DFT-r2SCAN predicts that Ag$_6$BrF$_7$ (R3) has a field gradient Vzz (Br) of -14.3 ×10²¹ V/m², a field gradient's asymmetry (Br) of 0.00, a quadrupole coupling size (Br) of 107 MHz and a highest NQR line (Br) of 53.5 MHz.